DFT results

Compound	Space group	Case	Theory	Remark	Result
a single Ti adatom at an A step (with a square microfacet) of Ru(0001)	-	-	RPBE	-	energy at the step's foot relative to the terrace -0.891 eV
Hf0.5Zr0.5O2 in the tetragonal P42/nmc structure with Mg replacing 3.12% of the cations, charge-balanced by vacancies on 1.56% of the O sites	-	Zr16Hf15MgO63 SQS supercell, one configuration, matched to the polar phase's (001) plane at -2% biaxial strain, own lowest-energy orientation	r2SCAN+rVV10	-	effective coordination number of Mg 4.9; mean bond length of Mg 2.078 Å; effective coordination number of Hf 6.6; mean bond length of Hf 2.129 Å; effective coordination number of Zr 6.6; mean bond length of Zr 2.146 Å
normal Si-Si linkage near the interface of Si-lattice-matched strained Si0.75Ge0.25(001) with SiO2	-	1.4 Å into Si0.75Ge0.25 from interface 1, local environment 1 O + 3 Si	TASK	one site in one model; shallow levels aren't counted	stable charge across the gap of Si0.75Ge0.25 0.00 e
Al2 Sc1	Fd-3m, no. 227	Al-rich by 0.2 at.%	RPBE + dilute-defect thermodynamics	the same calculation in r2SCAN missed its lab check on diffusion in compounds; a lower path may exist	effective activation energy at 300 °C of diffusion by the Al interstitial, formation plus migration 3.26 eV; effective activation energy at 300 °C of diffusion by the Sc interstitial, formation plus migration 6.04 eV
amorphous oxide with a metal composition of In:Ga:Zn = 1:3:6	-	Zn atom (bonded to 5 O; 2.42 Å from the defect) at interstitial H (charge +1; as a hydroxyl; nearest metals Zn at 2.4 Å, Zn at 2.5 Å, Zn at 2.7 Å, Ga at 2.9 Å and In at 2.9 Å)	HSE06 on r2SCAN geometries	such values missed their lab check; a learned potential made the glass	quadrupole coupling C_Q of ⁶⁷Zn -22.3 MHz
P2 adsorbed on Si-terminated IrSi(011) (axes b < a < c)	-	-	rev-vdW-DF2	-	net Bader charge on the adsorbate 0.05 e; work function change on adsorption (one adsorbate per 1.57 nm²) 0.00 eV; highest harmonic wavenumber of the adsorbate 330 cm-1
bare Si(100), with buckled dimers (p(2×2))	-	reaction AlMe2(OiPr) → AlMe(OiPr)* + Me* (dissociative adsorption), 1.18 nm² cell	r2SCAN+rVV10	-	zero-point correction to the adsorption energy before reaction 0.04 eV; zero-point correction to the reaction energy (from the separated reactants to the product) 0.07 eV
third transition state in the aqueous cleavage of the B-O bond of B(OH)2-OSi(OH)3 (a cluster model of borosilicate glass) by H2O2 (keeping its O-O bond)	-	3 further explicit waters, etchant at 1 mol/L, associative path; at this point: B-O breaks	B3LYP-D4/C-PCM	-	B-O distance (bond to the leaving group) 1.868 Å; magnitude of the imaginary frequency 171 cm-1